First-principles data

We ran DFT (r2SCAN) on an O atom (neighbours Ga at 1.81 Å (which has 4 O), Zn at 1.94 Å (4 O), Zn at 1.96 Å (3 O); 2.27 Å from the defect) at an O vacancy (charge +1; the missing O was bonded to 2 Ga and 2 Zn; nearest metals Zn at 1.8 Å, Zn at 1.8 Å, Ga at 2.1 Å, Ga at 2.4 Å and Ga at 3.5 Å) in amorphous ternary oxide containing gallium and zinc in a mole ratio of 2 to 1 (remark: a learned potential made the glass; this form is never the stable one in HSE06) and found that its s contribution to the local spin moment in the PAW sphere is 0.009 electrons and its spin-up minus spin-down p occupancy of the atom's PAW sphere is 0.045 electrons. When an In atom (neighbours O at 2.13, 2.14, 2.17, 2.25 and 2.30 Å; H at 1.94 Å; nearest metal In at 3.16 Å; 1.94 Å from the defect) at an O vacancy holding one H (charge 0; as H on metal; the missing O was bonded to 3 In; nearest metals In at 2.0 Å, In at 2.1 Å, Ga at 2.4 Å, In at 2.6 Å and Ga at 3.1 Å) in amorphous phase of In-Ga-Zn-O with 2:3:1 cation stoichiometry is calculated with LAK on r2SCAN geometries (remark: a learned potential made the glass; it may ionize in a larger cell; this form is never the stable one in HSE06), the s contribution to the local spin moment in the PAW sphere is 0.009 electrons, the spin-up minus spin-down p occupancy of the atom's PAW sphere is 0.010 electrons and the d component of the site-projected spin magnetisation (PAW sphere) is 0.003 electrons. When an In atom (neighbours O at 2.07, 2.16, 2.18 and 2.31 Å; nearest metal Ga at 2.85 Å; 5.14 Å from the defect) with the most spin in its sphere at an O vacancy holding one H (charge 0; as H on metal; the missing O was bonded to 1 In, 1 Ga and 2 Zn; nearest metals Zn at 2.0 Å, Zn at 2.0 Å, Ga at 2.5 Å, In at 2.6 Å and Ga at 3.3 Å) in am-InGaZnO4 is calculated with LAK on r2SCAN geometries (remark: a learned potential made the glass; this form is never the stable one in HSE06), the s contribution to the local spin moment in the PAW sphere is 0.110 electrons, the spin-up minus spin-down p occupancy of the atom's PAW sphere is 0.081 electrons and the d component of the site-projected spin magnetisation (PAW sphere) is 0.006 electrons. We ran HSE06 on r2SCAN geometries on a Zn atom (neighbours O at 1.88, 1.98 and 2.27 Å; nearest metal Zn at 2.66 Å; 2.97 Å from the defect) with the most spin in its sphere at an O vacancy holding one H (charge 0; as H on metal; the missing O was bonded to 1 Ga and 3 Zn; nearest metals Zn at 1.9 Å, Zn at 2.1 Å, Ga at 2.1 Å, Zn at 3.0 Å and Ga at 3.3 Å) in amorphous ternary oxide containing gallium and zinc in a mole ratio of 1 to 1 (remark: a learned potential made the glass; the structure isn't a minimum in HSE06; it may ionize in a larger cell; this form is never the stable one in HSE06) and found that its s contribution to the local spin moment in the PAW sphere is 0.135 electrons, its spin-up minus spin-down p occupancy of the atom's PAW sphere is 0.057 electrons and its d component of the site-projected spin magnetisation (PAW sphere) is -0.008 electrons. When a Ga atom (neighbours O at 1.85, 1.85, 1.87, 2.02 and 2.35 Å; nearest metal Ga at 2.76 Å; 4.1 Å from the defect) at an O vacancy with one H 2.1 Å away (charge 0; as H on metal; the missing O was bonded to 3 Ga; the metals nearest to the vacant site are Ga at 1.7 Å, Ga at 2.2 Å, Ga at 2.4 Å, Ga at 3.2 Å and Ga at 3.4 Å) in amorphous In-Ga oxide (In:Ga = 1:5) is calculated with LAK on r2SCAN geometries (remark: a learned potential made the glass; this form is never the stable one in HSE06), the s contribution to the local spin moment in the PAW sphere is 0.002 electrons, the spin-up minus spin-down p occupancy of the atom's PAW sphere is 0.002 electrons and the d component of the site-projected spin magnetisation (PAW sphere) is 0.000 electrons. When a Ga atom (neighbours O at 1.85, 1.85, 1.93 and 1.96 Å; nearest metal In at 3.05 Å; 1.97 Å from the defect) at an O vacancy with one H 3.2 Å away (charge 0; as H on metal; the missing O was bonded to 1 In and 2 Ga; the metals nearest to the vacant site are In at 1.6 Å, Ga at 2.0 Å, Ga at 2.7 Å, Ga at 3.5 Å and In at 3.7 Å) in amorphous ternary oxide containing indium and gallium in a mole ratio of 1 to 1 is calculated with DFT (r2SCAN) (remark: a learned potential made the glass; this form is never the stable one in HSE06), the s contribution to the local spin moment in the PAW sphere is 0.006 electrons, the spin-up minus spin-down p occupancy of the atom's PAW sphere is 0.019 electrons and the d component of the site-projected spin magnetisation (PAW sphere) is 0.012 electrons. We ran HSE06 on r2SCAN geometries on an O atom (neighbours Zn at 1.94 Å (which has 4 O), In at 2.06 Å (2 O), In at 2.10 Å (6 O); 3.34 Å from the defect) at an O vacancy holding one H (charge 0; as H on metal; the missing O was bonded to 1 In, 1 Ga and 1 Zn; nearest metals Ga at 1.7 Å, Zn at 1.9 Å, In at 2.5 Å, In at 3.7 Å and In at 3.9 Å) in amorphous phase of In-Ga-Zn-O with 2:1:1 cation stoichiometry (remark: a learned potential made the glass; it may ionize in a larger cell; this form is never the stable one in HSE06) and found that its s contribution to the local spin moment in the PAW sphere is 0.007 electrons and its spin-up minus spin-down p occupancy of the atom's PAW sphere is 0.057 electrons. When an H atom (neighbours Ga at 1.60 Å (which has 3 O); nearest O at 2.73 and 2.73 Å) at an O vacancy holding one H (charge 0; as H on metal; the missing O was bonded to 3 Ga; nearest metals Ga at 1.7 Å, Ga at 1.9 Å, Ga at 2.3 Å, Zn at 3.4 Å and Zn at 3.7 Å) in amorphous ternary oxide containing gallium and zinc in a mole ratio of 1 to 2 is calculated with LAK on r2SCAN geometries (remark: a learned potential made the glass; it may ionize in a larger cell; this form is never the stable one in HSE06), the s contribution to the local spin moment in the PAW sphere is 0.022 electrons. We ran LAK on r2SCAN geometries on a Zn atom (neighbours O at 1.87, 1.95, 1.98 and 1.99 Å; nearest metal Zn at 2.59 Å; 2.16 Å from the defect) at an O vacancy with one H 3.8 Å away (charge 0; as H on metal; the missing O was bonded to 2 In and 1 Zn; the metals nearest to the vacant site are Zn at 1.6 Å, Ga at 1.8 Å, Zn at 2.2 Å, Zn at 3.1 Å and In at 3.1 Å) in amorphous phase of In-Ga-Zn-O with 2:1:2 cation stoichiometry (remark: a learned potential made the glass; this form is never the stable one in HSE06) and found that its s contribution to the local spin moment in the PAW sphere is -0.003 electrons, its spin-up minus spin-down p occupancy of the atom's PAW sphere is -0.003 electrons and its d component of the site-projected spin magnetisation (PAW sphere) is 0.003 electrons. We ran HSE06 on r2SCAN geometries on an H atom (neighbours Ga at 1.62 Å (which has 3 O), In at 2.13 Å (3 O); nearest O at 2.74 and 2.82 Å) at an O vacancy holding one H (charge 0; as H on metal; the missing O was bonded to 1 In, 1 Ga and 1 Zn; nearest metals Ga at 2.0 Å, In at 2.1 Å, Zn at 2.5 Å, Zn at 3.3 Å and Zn at 3.7 Å) in amorphous phase of In-Ga-Zn-O with 5:1:6 cation stoichiometry (remark: a learned potential made the glass; it may ionize in a larger cell; this form is never the stable one in HSE06) and found that its s contribution to the local spin moment in the PAW sphere is 0.023 electrons. When an In atom (neighbours O at 2.14, 2.14, 2.20, 2.22 and 2.31 Å; nearest metal Zn at 3.06 Å; 2.12 Å from the defect) at an O vacancy with one H 4.3 Å away (charge 0; as H on metal; the missing O was bonded to 3 Ga; the metals nearest to the vacant site are Ga at 1.7 Å, Zn at 2.0 Å, In at 2.1 Å, Ga at 3.1 Å and Zn at 3.4 Å) in amorphous phase of In-Ga-Zn-O with 1:4:1 cation stoichiometry is calculated with HSE06 on r2SCAN geometries (remark: a learned potential made the glass; this form is never the stable one in HSE06), the s contribution to the local spin moment in the PAW sphere is 0.035 electrons, the spin-up minus spin-down p occupancy of the atom's PAW sphere is 0.032 electrons and the d component of the site-projected spin magnetisation (PAW sphere) is 0.011 electrons. When an H atom (neighbours Ga at 1.56 Å (which has 3 O); nearest O at 2.41 and 2.62 Å) at an O vacancy holding one H (charge 0; as H on metal; the missing O was bonded to 3 Ga; nearest metals Ga at 1.8 Å, Ga at 2.3 Å, Ga at 2.8 Å, Ga at 3.1 Å and Ga at 3.6 Å) in am-Ga2O3 is calculated with LAK on r2SCAN geometries (remark: a learned potential made the glass; this form is never the stable one in HSE06), the s contribution to the local spin moment in the PAW sphere is 0.001 electrons. When an O atom (neighbours Zn at 1.95 Å (which has 2 O), Zn at 1.98 Å (4 O), In at 2.10 Å (4 O), In at 2.39 Å (6 O); 3.16 Å from the defect) at an O vacancy holding one H (charge 0; as H on metal; the missing O was bonded to 1 In and 2 Zn; nearest metals Zn at 1.8 Å, Zn at 1.9 Å, In at 2.7 Å, Zn at 3.2 Å and Zn at 3.7 Å) in amorphous ternary oxide containing indium and zinc in a mole ratio of 1 to 1 is calculated with HSE06 on r2SCAN geometries (remark: a learned potential made the glass; this form is never the stable one in HSE06), the s contribution to the local spin moment in the PAW sphere is 0.005 electrons and the spin-up minus spin-down p occupancy of the atom's PAW sphere is 0.046 electrons. We ran LAK on r2SCAN geometries on a Ga atom (neighbours O at 1.81, 1.90, 1.91, 1.94 and 2.15 Å; nearest metal Ga at 2.94 Å; 3.14 Å from the defect) at an O vacancy holding one H (charge 0; as H on metal; the missing O was bonded to 2 Ga and 1 Zn; nearest metals Ga at 1.6 Å, Zn at 2.1 Å, Ga at 2.8 Å, Ga at 3.1 Å and Ga at 3.2 Å) in amorphous ternary oxide containing gallium and zinc in a mole ratio of 5 to 1 (remark: a learned potential made the glass; this form is never the stable one in HSE06) and found that its s contribution to the local spin moment in the PAW sphere is 0.003 electrons, its spin-up minus spin-down p occupancy of the atom's PAW sphere is 0.000 electrons and its d component of the site-projected spin magnetisation (PAW sphere) is 0.000 electrons. We ran LAK on r2SCAN geometries on an In atom (neighbours O at 2.04, 2.05, 2.08 and 2.13 Å; nearest metal Ga at 3.12 Å; 5.6 Å from the defect) at an O vacancy (charge +1; the missing O was bonded to 1 In and 2 Ga; nearest metals Ga at 2.0 Å, In at 2.0 Å, Ga at 2.5 Å, Ga at 3.0 Å and Ga at 3.4 Å) in amorphous ternary oxide containing indium and gallium in a mole ratio of 1 to 2 (remark: a learned potential made the glass; this form is never the stable one in HSE06) and found that its s contribution to the local spin moment in the PAW sphere is 0.002 electrons, its spin-up minus spin-down p occupancy of the atom's PAW sphere is 0.001 electrons and its d component of the site-projected spin magnetisation (PAW sphere) is 0.001 electrons. We ran DFT (r2SCAN) on an H atom (neighbours Zn at 1.68 Å (which has 4 O), In at 2.02 Å (4 O); nearest O at 2.69 and 2.78 Å) at an O vacancy holding one H (charge 0; as H on metal; the missing O was bonded to 1 In, 1 Ga and 1 Zn; nearest metals Ga at 1.8 Å, Zn at 2.2 Å, In at 2.5 Å, Zn at 3.2 Å and Ga at 3.2 Å) in amorphous In-Ga-Zn oxide (In:Ga:Zn = 1:2:1) (remark: a learned potential made the glass; this form is never the stable one in HSE06) and found that its s contribution to the local spin moment in the PAW sphere is 0.011 electrons. When an H atom (neighbours Zn at 1.65 Å (which has 2 O), Zn at 1.79 Å (3 O); nearest O at 2.67 and 2.68 Å) at an O vacancy holding one H (charge 0; as H on metal; the missing O was bonded to 1 Ga and 3 Zn; nearest metals Zn at 1.6 Å, Ga at 1.9 Å, Zn at 2.3 Å, Zn at 2.3 Å and Ga at 3.2 Å) in amorphous Ga-Zn oxide (Ga:Zn = 1:5) is calculated with HSE06 on r2SCAN geometries (remark: a learned potential made the glass; it may ionize in a larger cell; this form is never the stable one in HSE06), the s contribution to the local spin moment in the PAW sphere is 0.052 electrons. When a Ga atom (neighbours O at 1.77, 1.82 and 1.92 Å; nearest metal In at 2.65 Å; 3.15 Å from the defect) with the most spin in its sphere at an O vacancy holding one H (charge 0; as H on metal; the missing O was bonded to 1 In and 2 Zn; nearest metals Zn at 1.7 Å, Zn at 2.0 Å, In at 2.3 Å, Zn at 3.0 Å and Zn at 3.1 Å) in amorphous phase of In-Ga-Zn-O with 1:1:2 cation stoichiometry is calculated with HSE06 on r2SCAN geometries (remark: a learned potential made the glass; this form is never the stable one in HSE06), the s contribution to the local spin moment in the PAW sphere is 0.067 electrons, the spin-up minus spin-down p occupancy of the atom's PAW sphere is 0.104 electrons and the d component of the site-projected spin magnetisation (PAW sphere) is 0.016 electrons. We ran HSE06 on r2SCAN geometries on an O atom (neighbours Zn at 1.89 Å (which has 3 O), Zn at 1.99 Å (4 O), In at 2.22 Å (4 O), In at 2.35 Å (6 O); 2.11 Å from the defect) at an O vacancy with one H 3.6 Å away (charge 0; as H on metal; the missing O was bonded to 2 In and 2 Zn; the metals nearest to the vacant site are In at 1.9 Å, In at 2.2 Å, Zn at 2.3 Å, Zn at 2.5 Å and In at 3.5 Å) in amorphous phase of In-Ga-Zn-O with 1:1:4 cation stoichiometry (remark: a learned potential made the glass; it may ionize in a larger cell; this form is never the stable one in HSE06) and found that its s contribution to the local spin moment in the PAW sphere is 0.005 electrons and its spin-up minus spin-down p occupancy of the atom's PAW sphere is 0.060 electrons. When an O atom (neighbours Ga at 1.86 Å (which has 3 O), Zn at 2.04 Å (4 O), In at 2.21 Å (5 O), In at 2.29 Å (6 O); 3.42 Å from the defect) at an O vacancy holding one H (charge 0; as H on metal; the missing O was bonded to 1 In, 1 Ga and 2 Zn; nearest metals Zn at 1.8 Å, Ga at 1.9 Å, Zn at 2.1 Å, In at 2.6 Å and Zn at 3.3 Å) in amorphous phase of In-Ga-Zn-O with 4:2:3 cation stoichiometry is calculated with LAK on r2SCAN geometries (remark: a learned potential made the glass; it may ionize in a larger cell; this form is never the stable one in HSE06), the s contribution to the local spin moment in the PAW sphere is 0.010 electrons and the spin-up minus spin-down p occupancy of the atom's PAW sphere is 0.042 electrons. We ran HSE06 on r2SCAN geometries on an In atom (neighbours O at 2.06, 2.09, 2.11, 2.23 and 2.23 Å; nearest metal Ga at 3.00 Å; 3.19 Å from the defect) at an O vacancy with one H 3.5 Å away (charge 0; as H on metal; the missing O was bonded to 1 Ga and 3 Zn; the metals nearest to the vacant site are Zn at 1.6 Å, Zn at 2.0 Å, Zn at 2.0 Å, Zn at 2.2 Å and Zn at 3.2 Å) in amorphous phase of In-Ga-Zn-O with 2:1:3 cation stoichiometry (remark: a learned potential made the glass; this form is never the stable one in HSE06) and found that its s contribution to the local spin moment in the PAW sphere is 0.003 electrons, its spin-up minus spin-down p occupancy of the atom's PAW sphere is 0.004 electrons and its d component of the site-projected spin magnetisation (PAW sphere) is 0.004 electrons. We ran HSE06 on r2SCAN geometries on a Zn atom (neighbours O at 1.95, 1.96, 2.05, 2.12 and 2.45 Å; nearest metal Zn at 2.87 Å; 5.66 Å from the defect) at an O vacancy holding one H (charge 0; as H on metal; the missing O was bonded to 3 In; nearest metals In at 2.1 Å, In at 2.2 Å, In at 2.8 Å, In at 3.5 Å and Zn at 3.6 Å) in amorphous ternary oxide containing indium and zinc in a mole ratio of 1 to 5 (remark: a learned potential made the glass; it may ionize in a larger cell; this form is never the stable one in HSE06) and found that its s contribution to the local spin moment in the PAW sphere is 0.002 electrons, its spin-up minus spin-down p occupancy of the atom's PAW sphere is 0.002 electrons and its d component of the site-projected spin magnetisation (PAW sphere) is 0.002 electrons. When a Ga atom (neighbours O at 1.84, 1.86, 1.87 and 2.18 Å; H at 2.05 Å; nearest metal Ga at 2.89 Å; 1.92 Å from the defect) at an O vacancy holding one H (charge 0; as H on metal; the missing O was bonded to 2 In and 2 Ga; nearest metals Ga at 1.9 Å, Ga at 2.1 Å, In at 2.2 Å, In at 2.6 Å and Ga at 3.4 Å) in amorphous ternary oxide containing indium and gallium in a mole ratio of 2 to 1 is calculated with LAK on r2SCAN geometries (remark: a learned potential made the glass; the structure isn't a minimum in HSE06; it may ionize in a larger cell; this form is never the stable one in HSE06), the s contribution to the local spin moment in the PAW sphere is 0.014 electrons, the spin-up minus spin-down p occupancy of the atom's PAW sphere is 0.016 electrons and the d component of the site-projected spin magnetisation (PAW sphere) is 0.009 electrons. When an H atom (neighbours In at 1.89 Å (which has 4 O), In at 2.06 Å (5 O), In at 2.20 Å (5 O); nearest O at 2.48 and 2.66 Å) at an O vacancy holding one H (charge 0; as H on metal; the missing O was bonded to 4 In; nearest metals In at 2.1 Å, In at 2.1 Å, In at 2.1 Å, In at 2.6 Å and In at 2.9 Å) in amorphous phase of In-Ga-Zn-O with 3:2:1 cation stoichiometry is calculated with LAK on r2SCAN geometries (remark: a learned potential made the glass; it may ionize in a larger cell; this form is never the stable one in HSE06), the s contribution to the local spin moment in the PAW sphere is 0.005 electrons. When a Ga atom (neighbours O at 1.88, 1.90 and 1.90 Å; H at 2.13 Å; nearest metal Zn at 2.72 Å; 1.7 Å from the defect) with the most spin in its sphere at an O vacancy with one H 2.3 Å away (charge 0; as H on metal; the missing O was bonded to 1 Ga and 2 Zn; the metals nearest to the vacant site are Ga at 1.7 Å, Zn at 1.8 Å, Zn at 2.2 Å, Zn at 2.6 Å and Ga at 3.2 Å) in amorphous In-Ga-Zn oxide (In:Ga:Zn = 1:3:6) is calculated with HSE06 on r2SCAN geometries (remark: a learned potential made the glass; this form is never the stable one in HSE06), the s contribution to the local spin moment in the PAW sphere is 0.122 electrons, the spin-up minus spin-down p occupancy of the atom's PAW sphere is 0.107 electrons and the d component of the site-projected spin magnetisation (PAW sphere) is 0.005 electrons.